DFT results

r²SCAN gives the Ta-P pair (Ta on Cu's site and P on Cu's site) in copper (space group Fm-3m, No. 225) (108-site supercell) (remark: this method missed its lab check on indium's pairs in Cu and Ag) a binding energy of the lowest-energy configuration found (positive = attractive) of 0.324 eV.
r²SCAN predicts that the Cu-O pair (Cu on Co's site and interstitial O) in Co (space group Fm-3m) (108-site supercell, 3.05 Å apart, sharing 3 host neighbours, O beside 6 Co) (remark: not checked against measurements; r2SCAN overstates cobalt's moment) has a binding energy of the complex (positive if association is favoured) of 0.051 eV.
r²SCAN gives the Ta-O pair (Ta on Mo's site and interstitial O) in molybdenum (space group Im-3m, No. 229) (108-site supercell, 3.76 Å apart, sharing no host neighbours, O beside 4 Mo) (remark: not checked against measurements) a binding energy of the complex (positive if association is favoured) of 0.027 eV.
PBEsol on rescaled r2SCAN geometries gives the Mn-H pair (Mn on Cu's site and interstitial H) in copper dialuminide (space group I4/mcm, No. 140) (θ phase structure, 96-site supercell, 3.39 Å apart, sharing 1 host neighbour, H beside 2 Al) (remark: not checked against measurements; the functionals find different magnetic states) a binding energy of the complex (positive if association is favoured) of 0.049 eV.